Calculated properties

## Al-doped tetragonal (P42/nmc) HfO$_2$ with Al on 6.25% of cation sites and compensating vacancies on 1.56% of O sites, clamped to the polar phase's (111) plane at -2% biaxial strain, in its own lowest orientation, one quasi-random Hf30Al2O63 cell
r2SCAN+rVV10 results
remark: this method missed its lab check; the polar phase is strongly distorted; the tetragonal cell is distorted, and is tetragonal only on average
total energy difference with respect to the Pca2_1 ferroelectric film: 2.1 meV per formula unit

## polar orthorhombic (Pca21) Hf0.5Zr0.5O2 with La on 6.25% of the cation sites and compensating vacancies on 1.56% of the O sites, clamped to the polar phase's (111) plane at +2% biaxial strain, in its own lowest orientation, one quasi-random Hf15Zr15La2O63 cell
r2SCAN+rVV10 results
remark: not checked against measurements
total energy difference with respect to the Pca2_1 ferroelectric film: 0.0 meV per formula unit

## ZrO$_2$:Sc (6.25 cat%) in the monoclinic P21/c phase with compensating V_O on 1.56% of sites, clamped to the polar phase's (111) plane at +1% biaxial strain, in its own lowest orientation, one quasi-random Zr30Sc2O63 cell
DFT (r2SCAN) results
remark: not checked against measurements
total energy difference with respect to the Pca2_1 ferroelectric film: 23.3 meV per formula unit

## monoclinic HfO$_2$ (P21/c), clamped to the polar phase's (011) plane at 0% biaxial strain, in its own lowest orientation
r2SCAN+rVV10 results
remark: not checked against measurements
total energy difference with respect to the Pca2_1 ferroelectric film: 65.1 meV per formula unit

## monoclinic (P21/c) ZrO2 with Ca on 3.12% of the cation sites and compensating vacancies on 1.56% of the O sites, clamped to the polar phase's (111) plane at +3% biaxial strain, in its own lowest orientation, one quasi-random Zr31CaO63 cell
DFT (LDA) results
remark: not checked against measurements
total energy difference with respect to the Pca2_1 ferroelectric film: -41.2 meV per formula unit

## centrosymmetric orthorhombic (Pbcn) Hf$_{0.5}$Zr$_{0.5}$O$_2$ with Ti dopants on 6.25% of the metal sites, clamped to the polar phase's (111) plane at +3% biaxial strain, in its own lowest orientation, one quasi-random Hf15Zr15Ti2O64 cell
r2SCAN+rVV10 results
remark: not checked against measurements
total energy difference with respect to the Pca2_1 ferroelectric film: 27.6 meV per formula unit

## magnesium-doped Hf$_{0.5}$Zr$_{0.5}$O$_2$ in the polar Pca2_1 phase, Mg on 3.12% of cation sites with compensating V_O on 1.56% of O sites, clamped to the polar phase's (111) plane at +2% biaxial strain, in its own lowest orientation, one quasi-random Zr16Hf15MgO63 cell
r2SCAN+rVV10 results
remark: not checked against measurements
total energy difference with respect to the Pca2_1 ferroelectric film: 0.0 meV per formula unit

## orthorhombic antipolar HfO$_2$ (space group No. 61, Pbca) containing strontium on 3.12% of its cation sites and charge-balancing oxygen vacancies on 1.56% of its O sites, clamped to the polar phase's (111) plane at 0% biaxial strain, in its own lowest orientation, one quasi-random Hf31SrO63 cell
DFT (LDA) results
remark: not checked against measurements
total energy difference with respect to the Pca2_1 ferroelectric film: -16.3 meV per formula unit

## strontium-doped ZrO$_2$ in the polar Pca2_1 phase, Sr on 3.12% of cation sites with compensating V_O on 1.56% of O sites, clamped to the polar phase's (111) plane at 0% biaxial strain, in its own lowest orientation, one quasi-random Zr31SrO63 cell
r2SCAN+rVV10 results
remark: not checked against measurements
total energy difference with respect to the Pca2_1 ferroelectric film: 0.0 meV per formula unit

## orthorhombic antipolar HfO$_2$ (space group No. 61, Pbca) containing cerium on 6.25% of its cation sites, clamped to the polar phase's (111) plane at +2% biaxial strain, in its own lowest orientation, one quasi-random Hf30Ce2O64 cell
DFT (LDA) results
remark: not checked against measurements
total energy difference with respect to the Pca2_1 ferroelectric film: -10.5 meV per formula unit

## barium-doped ZrO$_2$ in the polar Pca2_1 phase, Ba on 3.12% of cation sites with compensating V_O on 1.56% of O sites, clamped to the polar phase's (001) plane at -2% biaxial strain, in its own lowest orientation, one quasi-random Zr31BaO63 cell
DFT (LDA) results
remark: not checked against measurements
total energy difference with respect to the Pca2_1 ferroelectric film: -23.3 meV per formula unit

## monoclinic ZrO$_2$, space group P21/c, with Ce substituted on 6.25% of the cation sublattice, clamped to the polar phase's (001) plane at +1% biaxial strain, in its own lowest orientation, one quasi-random Zr30Ce2O64 cell
DFT (LDA) results
remark: not checked against measurements
total energy difference with respect to the Pca2_1 ferroelectric film: -27.5 meV per formula unit

## orthorhombic antipolar Hf$_{0.5}$Zr$_{0.5}$O$_2$ (space group No. 61, Pbca) containing yttrium on 6.25% of its cation sites and charge-balancing oxygen vacancies on 1.56% of its O sites, clamped to the polar phase's (111) plane at -3% biaxial strain, in its own lowest orientation, one quasi-random Hf15Zr15Y2O63 cell
HSE06 on r2SCAN+rVV10 geometries results
remark: not checked against measurements
total energy difference with respect to the Pca2_1 ferroelectric film: -5.5 meV per formula unit

## orthorhombic antipolar Hf$_{0.5}$Zr$_{0.5}$O$_2$ (space group No. 61, Pbca) containing silicon on 6.25% of its cation sites, clamped to the polar phase's (001) plane at -3% biaxial strain, in its own lowest orientation, one quasi-random Hf15Zr15Si2O64 cell
DFT (r2SCAN) results
remark: not checked against measurements
total energy difference with respect to the Pca2_1 ferroelectric film: -9.7 meV per formula unit

## tetragonal (P42/nmc) ZrO2 with Mg on 3.12% of the cation sites and compensating vacancies on 1.56% of the O sites, clamped to the polar phase's (001) plane at -2% biaxial strain, in its own lowest orientation, one quasi-random Zr31MgO63 cell
r2SCAN+rVV10 results
remark: this method missed its lab check
total energy difference with respect to the Pca2_1 ferroelectric film: 6.4 meV per formula unit

## tetragonal (P42/nmc) Hf0.5Zr0.5O2 with Sc on 6.25% of the cation sites and compensating vacancies on 1.56% of the O sites, clamped to the polar phase's (001) plane at -1% biaxial strain, in its own lowest orientation, one quasi-random Hf15Zr15Sc2O63 cell
DFT (r2SCAN) results
remark: the same calculation in r2SCAN+rVV10 missed its lab check
total energy difference with respect to the Pca2_1 ferroelectric film: 38.3 meV per formula unit